Calculated properties

Compound  Space group  System  Method  Remark  Result
amorphous Ta2O5 with 4.7 OH per nm²  -  tetrakis(dimethylamido)hafnium adsorbed on a full inhibitor layer of acetic acid (bound by AcOH + OH* → C2H3O2* + H2O; 3.9 per nm²), less one molecule per cell,, 1.27 nm² cell  r2SCAN+rVV10  one patch of a glass that a learned potential made; the slab has a lower form  shortest distance from the molecule's Hf to an inhibitor's O 2.25 Å; height of the precursor's Hf above the undisturbed layer's top heavy atom -0.6 Å; net Bader charge of the adsorbed molecule 0.04 e
RP Sr5Ti4O13  -  (001) film at 0% biaxial strain, space group Ccce, the ideal Ruddlesden-Popper cell's axes a ≤ b  r2SCAN+rVV10  not checked against measurements  lattice constant a 3.893 Å; lattice constant b 3.893 Å; lattice constant c 35.888 Å; volume per formula unit 271.91 Å³; mean bond angle at the anions that join octahedra 176.9 degrees
Ru monomer on W(110) with a quarter of the first-layer atoms replaced by Ir  -  -  PBEsol  not checked against measurements; the added element's arrangement is assumed  hopping diffusion barrier in the easiest direction 1.017 eV
amorphous InGaZnO4  -  Zn atom (bonded to 4 O at 1.94 to 2.02 Å), defect-free, quenched sample 7  HSE06 on r2SCAN geometries  such values missed their lab check; a learned potential made the glass  quadrupole coupling C_Q of ⁶⁷Zn -11.3 MHz
adsorbed C monomer on the clean (001) surface of beta-Mo2N  -  -  r2SCAN+rVV10  this method missed its lab check on barriers; the slab's magnetism may be an artefact  hopping diffusion barrier in the easiest direction 2.525 eV
low-k organosilicate glass (SiCOH) with a 1:3 CH3:Si ratio (Si30C10O55H30 supercell)  -  reaction Si-CH3 + H2 → Si-H + CH4 of one molecule with one Si-CH3 bond, at a typical Si–C linkage of 1.83 Å, target Si bonded to 3 O and 1 C, leaving C to 3 H and 1 Si, with Si–C–X angles of 110°, 111° and 112°  PBE0-D3(BJ) on r2SCAN+rVV10 geometries  the glass is a bond-switching model  calculated gap of the cell at Γ (before the molecule comes) 8.00 eV; calculated gap of the cell at Γ (with the molecule beside it, before it reacts) 8.06 eV; calculated gap of the cell at Γ (at the transition state) 6.57 eV; calculated gap of the cell at Γ (in the product) 8.05 eV
molybdenite (molybdenum(IV) sulfide)  P63/mmc, hexagonal  substitutional cobalt on the molybdenum site  r2SCAN+rVV10  -  unpaired electrons (charge 0) 3; unpaired electrons (charge -2) 5; local moment on the Co atom (charge 0, in its PAW sphere) 1.28 μB; local moment on the Co atom (charge -2, in its PAW sphere) 2.43 μB
H2O2 adsorbed on TiN(111), with a full layer of O in the places of the next N, and H on one O in three  -  coverage 1.08 per nm², reacted: split into 2 × OH (on Ti), 1 O-O bond opened  rev-vdW-DF2  not checked against measurements; an idealized termination; other products may be lower  reactive adsorption energy from the gas (negative if exothermic) -4.51 eV